compound & symmetry & case & functional & result \\
\hline
BeSnAsP & Cc & In on the Sn site & the study of a defect (r2SCAN, against HSE06's band edges) & defect formation enthalpy at mid-gap E$_F$ under the growth conditions most favourable to the defect 0.16 eV \\
CdIn$_2$GeN$_4$ & Pmn2$_1$ & anion: N & DFT (r2SCAN) & hydrolysis energy (forming NH$_3$) -0.93 eV per H₂O \\
ordered MgTe$_{0.75}$S$_{0.25}$(100) surface & Pmm2 & - & DFT (r2SCAN) & surface energy per unit area 0.40 J m⁻² \\
cubic BAs & F-43m & - & a fit to the RPA's screening (on r2SCAN's bands) & screening wave vector 1.36 Å⁻¹ \\
strontium gallium arsenide Sr$_3$Ga$_2$As$_4$ & C2/c & - & r2SCAN+rVV10 & K$_0$ 50 GPa \\
NdZnGe & P63/mmc & (10-14) surface & RPBE & ΔE$_{ads}$ of undissociated CO$_2$ at the RPBE level -1.31 eV \\
Ag2CdSnTe3S & P1 & - & r2SCAN+rVV10 & magnetization M 0.00 μB/atom \\
scandium oxide Sc$_5$O$_7$ & C2/m & - & r2SCAN+rVV10 & atomic volume 12.2 Å³ per atom \\
magnesium mercury zinc oxide Mg$_{12}$HgZn$_{23}$O$_{36}$ & Cm & (001) face & DFT (r2SCAN) & surface energy per unit area 1.11 J m⁻² \\
Bi$_4$As$_2$Se$_3$(0001) surface & P$\bar{3}$m1 & - & the study of adsorption in HSE06 (starting from r2SCAN+rVV10's structures) & HSE06 adsorption energy of H 1.01 eV \\
gadolinium molybdenum oxide Gd$_2$MoO$_6$ & I4$_1$/acd & - & r2SCAN+U & K$_0$ 120 GPa \\
La$_3$SiBr$_3$ & I4$_1$32 & - & DFT (r2SCAN) & elastic shear modulus 18 GPa; Young's modulus (Y) 45 GPa \\